Task: estimate the PW6B95-D3(BJ)//ωB97X-D3(BJ) result for the protonolysis reaction Zr(OH)F3(g) + H2O(g) → Zr(OH)2F2(g) + HF(g) (remark: the same calculation in ωB97M-V missed its lab check on transition metals' reaction enthalpies).
Answer: ΔrH(298 K) 45.8 kJ/mol

Q: What does CCSD(T)//ωB97X-D3(BJ) give for gas-phase ligand exchange between CuI and TiCl4 to form CuCl and TiCl3I (remark: not checked against measurements)?
A: The ΔrH(298 K) is 46.4 kJ/mol.

Q: What does PBE0-D3(BJ)//ωB97X-D3(BJ) give for the protonolysis reaction MoOCl4(g) + HBr(g) → MoOBrCl3(g) + HCl(g) (remark: the same calculation in ωB97M-V missed its lab check on transition metals' reaction enthalpies)?
A: The ΔrH(298 K) is -5.4 kJ/mol.

Task: estimate the r²SCAN-D4//ωB97X-D3(BJ) result for the gas-phase oxidative addition Rh(acac)(cod) + N2H4 → Rh(acac)(NH2)2(cod) (acac: acetylacetonate, cod: 1,5-cyclooctadiene) (remark: the same calculation in ωB97M-V missed its lab check on transition metals' reaction enthalpies).
Answer: ΔrH(298 K) -4.2 kJ/mol

Q: What does ωB97M-V//ωB97X-D3(BJ) give for the protonolysis reaction In(CH3O)(CH3)2(g) + CH3OH(g) → In(CH3O)2(CH3)(g) + CH4(g)?
A: The ΔrH(298 K) is -45.2 kJ/mol, the Gibbs free energy of the products relative to the reactants at 100 °C and 1 bar is -34.1 kJ/mol, the Gibbs free energy of the products relative to the reactants at 200 °C and 1 bar is -30.7 kJ/mol, the Gibbs free energy of the products relative to the reactants at 300 °C and 1 bar is -27.3 kJ/mol and the Gibbs free energy of the products relative to the reactants at 400 °C and 1 bar is -23.7 kJ/mol.

Task: estimate the CCSD(T)//ωB97X-D3(BJ) result for gas-phase ligand exchange between WBr5 and Al(CH3)2Cl to form WBr4Cl and Al(CH3)2Br (remark: not checked against measurements; strong spin-orbit coupling is left out).
Answer: ΔrH(298 K) 4.2 kJ/mol

Q: What does ωB97M-V//ωB97X-D3(BJ) give for the oxidative addition Mo(C6H6)(CO)2(g) + Si2H6(g) → Mo(C6H6)(SiH3)2(CO)2(g) (remark: this method missed its lab check on transition metals' reaction enthalpies; the path may end in a higher isomer of the product)?
A: The ΔrH(298 K) is -178.7 kJ/mol, the Gibbs free energy of the products relative to the reactants at 100 °C and 1 bar is -113.0 kJ/mol, the Gibbs free energy of the products relative to the reactants at 200 °C and 1 bar is -95.1 kJ/mol, the Gibbs free energy of the products relative to the reactants at 300 °C and 1 bar is -77.3 kJ/mol and the Gibbs free energy of the products relative to the reactants at 400 °C and 1 bar is -59.6 kJ/mol.

Q: What does CCSD(T)//ωB97X-D3(BJ) give for the protonolysis reaction SiI2(OCH3)2(g) + HI(g) → SiI3OCH3(g) + CH3OH(g)?
A: The ΔrH(298 K) is 45.1 kJ/mol.

Q: What does PBE0-D3(BJ)//ωB97X-D3(BJ) give for the oxidative addition MoI4(g) + H2(g) → MoH2I4(g) (remark: the same calculation in ωB97M-V missed its lab check on transition metals' reaction enthalpies)?
A: The ΔrH(298 K) is 100.0 kJ/mol.

Q: What does r²SCAN-D4//ωB97X-D3(BJ) give for the gas-phase abstraction Nb(CH3)3Cl2 + CH3 → Nb(CH3)3Cl + CH3Cl (remark: the same calculation in ωB97M-V missed its lab check on transition metals' reaction enthalpies)?
A: The ΔrH(298 K) is 56.0 kJ/mol.

Task: estimate the PBE0-D3(BJ)//ωB97X-D3(BJ) result for the gas-phase oxidative addition Ir(CH2CHCH2)(CO)2 + H2O → IrH(CH2CHCH2)(OH)(CO)2 (remark: the same calculation in ωB97M-V missed its lab check on transition metals' reaction enthalpies).
Answer: ΔrH(298 K) 31.0 kJ/mol

Q: What does PW6B95-D3(BJ)//ωB97X-D3(BJ) give for the gas-phase addition of SiHCl3 to rhodium mono(acetylacetonate) producing RhH(SiCl3)(acac) (acac: acetylacetonate) (remark: the same calculation in ωB97M-V missed its lab check on transition metals' reaction enthalpies; a ground state's spin is unsure; the bond is only partly broken in the product)?
A: The ΔrH(298 K) is -207.7 kJ/mol.

Q: What does CCSD(T)//ωB97X-D3(BJ) give for the protonolysis reaction GeCl4(g) + HN(CH3)2(g) → GeCl3N(CH3)2(g) + HCl(g)?
A: The ΔrH(298 K) is 20.1 kJ/mol.

Q: What does CCSD(T)//ωB97X-D3(BJ) give for the protonolysis reaction Sc(CH3O)Cl2(g) + CH3OH(g) → Sc(CH3O)2Cl(g) + HCl(g) (remark: the same calculation in ωB97M-V missed its lab check on transition metals' reaction enthalpies)?
A: The ΔrH(298 K) is 26.0 kJ/mol.

Q: What does CCSD(T)//ωB97X-D3(BJ) give for gas-phase ligand exchange between SiBr4 and SiH2Cl2 to form SiHBr3 and SiHBrCl2 (remark: not checked against measurements)?
A: The ΔrH(298 K) is -7.7 kJ/mol.

Task: estimate the ωB97M-V//ωB97X-D3(BJ) result for gas-phase ligand exchange between In(CH3)2F and Al(CH3)3 to form In(CH3)3 and Al(CH3)2F (remark: not checked against measurements).
Answer: ΔrH(298 K) -82.0 kJ/mol, Gibbs free energy of the products relative to the reactants at 100 °C and 1 bar -86.9 kJ/mol, Gibbs free energy of the products relative to the reactants at 200 °C and 1 bar -88.1 kJ/mol, Gibbs free energy of the products relative to the reactants at 300 °C and 1 bar -89.4 kJ/mol and Gibbs free energy of the products relative to the reactants at 400 °C and 1 bar -90.5 kJ/mol

Task: estimate the ωB97M-V//ωB97X-D3(BJ) result for the protonolysis reaction SnCl4(g) + H2O2(g) → Sn(OOH)Cl3(g) + HCl(g).
Answer: ΔrH(298 K) 56.2 kJ/mol, Gibbs free energy of the products relative to the reactants at 100 °C and 1 bar 53.9 kJ/mol, Gibbs free energy of the products relative to the reactants at 200 °C and 1 bar 53.4 kJ/mol, Gibbs free energy of the products relative to the reactants at 300 °C and 1 bar 52.8 kJ/mol and Gibbs free energy of the products relative to the reactants at 400 °C and 1 bar 52.0 kJ/mol

Task: estimate the PW6B95-D3(BJ)//ωB97X-D3(BJ) result for the gas-phase oxidative addition Ru(Me-amd)2(CO) + SiH2Cl2 → RuH(Me-amd)2(SiHCl2)(CO) (Me-amd: N,N'-dimethylacetamidinate) (remark: the same calculation in ωB97M-V missed its lab check on transition metals' reaction enthalpies; the bond is only partly broken in the product).
Answer: ΔrH(298 K) -130.2 kJ/mol

Q: What does r²SCAN-D4//ωB97X-D3(BJ) give for the gas-phase ligand exchange Hf(CH3)3Cl + Al(CH3)3 → Hf(CH3)4 + Al(CH3)2Cl (remark: not checked against measurements)?
A: The ΔrH(298 K) is 41.9 kJ/mol.

Q: What does PW6B95-D3(BJ)//ωB97X-D3(BJ) give for the gas-phase reaction Rh(Me-amd)(CO) + H2S → RhH(Me-amd)(SH)(CO) (Me-amd: N,N'-dimethylacetamidinate) (remark: the same calculation in ωB97M-V missed its lab check on transition metals' reaction enthalpies)?
A: The ΔrH(298 K) is -116.2 kJ/mol.

Task: estimate the CCSD(T)//ωB97X-D3(BJ) result for gas-phase ligand exchange between CrO2Cl2 and AlH(CH3)2 to form CrH(O)2Cl and Al(CH3)2Cl (remark: not checked against measurements; a species has a lower, rearranged form).
Answer: ΔrH(298 K) -90.0 kJ/mol

Q: What does ωB97M-V//ωB97X-D3(BJ) give for the gas-phase protolysis MoO2(acac)2 + CH3OH → MoO2(CH3O)(acac) + Hacac (Hacac: acetylacetone (enol), acac: acetylacetonate) (remark: this method missed its lab check on transition metals' reaction enthalpies)?
A: The ΔrH(298 K) is 25.8 kJ/mol, the Gibbs free energy of the products relative to the reactants at 100 °C and 1 bar is 13.0 kJ/mol, the Gibbs free energy of the products relative to the reactants at 200 °C and 1 bar is 9.3 kJ/mol, the Gibbs free energy of the products relative to the reactants at 300 °C and 1 bar is 5.7 kJ/mol and the Gibbs free energy of the products relative to the reactants at 400 °C and 1 bar is 2.1 kJ/mol.

Q: What does PBE0-D3(BJ)//ωB97X-D3(BJ) give for the gas-phase reaction Ru(cyclo[CHCHCHCHN])(EtCp) + Si(O)(OSiH3)3 → Ru(cyclo[C(CHCH3)CHCHCHCH])(cyclo[CHCHCHCHN]) + Si(OH)(OSiH3)3 (second reactant: a molecular model of a non-bridging oxygen, which is an Si-O radical; surface modeled: silica) (remark: not checked against measurements)?
A: The ΔrH(298 K) is -130.8 kJ/mol.

Q: What does ωB97M-V//ωB97X-D3(BJ) give for the protonolysis channel of the gas-phase ReCl5 + CH3CH(CH3)OH reaction leading to Re(CH3CH(CH3)O)Cl4 + HCl (remark: this method missed its lab check on transition metals' reaction enthalpies; strong spin-orbit coupling is left out)?
A: The ΔrH(298 K) is -39.9 kJ/mol, the Gibbs free energy of the products relative to the reactants at 100 °C and 1 bar is -30.9 kJ/mol, the Gibbs free energy of the products relative to the reactants at 200 °C and 1 bar is -28.0 kJ/mol, the Gibbs free energy of the products relative to the reactants at 300 °C and 1 bar is -25.2 kJ/mol and the Gibbs free energy of the products relative to the reactants at 400 °C and 1 bar is -22.3 kJ/mol.

Q: What does PW6B95-D3(BJ)//ωB97X-D3(BJ) give for the gas-phase ligand exchange W((CH3)3CN)2(N(CH3)2)2 + Si2H6 → WH((CH3)3CN)2(N(CH3)2) + CH3N(CH3)SiH2SiH3 (remark: not checked against measurements)?
A: The ΔrH(298 K) is 24.9 kJ/mol.

Task: estimate the ωB97M-V//ωB97X-D3(BJ) result for the gas-phase oxidative addition Ir(C2H4)(acac) + CH3CH2I -> Ir(C2H4)(C2H5)(acac)I (acac = acetylacetonate) (acac: acetylacetonate) (remark: this method missed its lab check on transition metals' reaction enthalpies).
Answer: ΔrH(298 K) -217.6 kJ/mol, Gibbs free energy of the products relative to the reactants at 100 °C and 1 bar -145.2 kJ/mol, Gibbs free energy of the products relative to the reactants at 200 °C and 1 bar -125.4 kJ/mol, Gibbs free energy of the products relative to the reactants at 300 °C and 1 bar -105.6 kJ/mol and Gibbs free energy of the products relative to the reactants at 400 °C and 1 bar -86.0 kJ/mol

Q: What does PW6B95-D3(BJ)//ωB97X-D3(BJ) give for the gas-phase protolysis Ni(EtCp)2 + N2H4 → Ni(NH2NH)(EtCp) + EtCpH (EtCpH: 1-ethylcyclopentadiene) (remark: the same calculation in ωB97M-V missed its lab check on transition metals' reaction enthalpies)?
A: The ΔrH(298 K) is 108.7 kJ/mol.

Q: What does PBE0-D3(BJ)//ωB97X-D3(BJ) give for the protonolysis channel of the gas-phase VCl4 + (CH3)3CNH2 reaction leading to V((CH3)3CNH)Cl3 + HCl (remark: the same calculation in ωB97M-V missed its lab check on transition metals' reaction enthalpies)?
A: The ΔrH(298 K) is -3.6 kJ/mol.

Q: What does ωB97M-V//ωB97X-D3(BJ) give for gas-phase ligand exchange between RhF6 and SiH2I2 to form RhF5I and SiH2FI (remark: not checked against measurements; spin-contaminated; a ground state's spin is unsure)?
A: The ΔrH(298 K) is -250.2 kJ/mol, the Gibbs free energy of the products relative to the reactants at 100 °C and 1 bar is -259.4 kJ/mol, the Gibbs free energy of the products relative to the reactants at 200 °C and 1 bar is -261.5 kJ/mol, the Gibbs free energy of the products relative to the reactants at 300 °C and 1 bar is -263.6 kJ/mol and the Gibbs free energy of the products relative to the reactants at 400 °C and 1 bar is -265.7 kJ/mol.

Q: What does r²SCAN-D4//ωB97X-D3(BJ) give for gas-phase Sb(N(CH3)2)3 + HI → Sb(N(CH3)2)2I + HN(CH3)2?
A: The ΔrH(298 K) is -103.0 kJ/mol.

Q: What does ωB97M-V//ωB97X-D3(BJ) give for the gas-phase abstraction Ru(dmbd)(CO)3 + F → Ru(CH3C(CH2)C(CH2)CH2)(CO)3 + HF (dmbd: 2,3-dimethylbutadiene) (remark: this method missed its lab check on transition metals' reaction enthalpies)?
A: The ΔrH(298 K) is -170.0 kJ/mol, the Gibbs free energy of the products relative to the reactants at 100 °C and 1 bar is -178.3 kJ/mol, the Gibbs free energy of the products relative to the reactants at 200 °C and 1 bar is -180.8 kJ/mol, the Gibbs free energy of the products relative to the reactants at 300 °C and 1 bar is -183.4 kJ/mol and the Gibbs free energy of the products relative to the reactants at 400 °C and 1 bar is -186.0 kJ/mol.

Q: What does ωB97M-V//ωB97X-D3(BJ) give for the protonolysis channel of the gas-phase AlCl3 + CH3C(O)OH reaction leading to Al(CH3C(O)O)Cl2 + HCl?
A: The ΔrH(298 K) is -69.9 kJ/mol, the Gibbs free energy of the products relative to the reactants at 100 °C and 1 bar is -58.3 kJ/mol, the Gibbs free energy of the products relative to the reactants at 200 °C and 1 bar is -55.1 kJ/mol, the Gibbs free energy of the products relative to the reactants at 300 °C and 1 bar is -51.9 kJ/mol and the Gibbs free energy of the products relative to the reactants at 400 °C and 1 bar is -48.8 kJ/mol.